## GB diffusion of P in the Σ5 (310)[001] symmetric tilt GB of fcc Cu
RPBE results
remark: the same calculation in r2SCAN missed its lab check
Ea along [001], with any defect formation energy included: 0.52 eV